Rb4Ni2O7 in P-3m1 was studied in r²SCAN, where its calculated band gap equals 0.8 eV.
Within r²SCANh, Sr2HfGeO6 in I4/m is found to have a calculated band gap of 6.3 eV.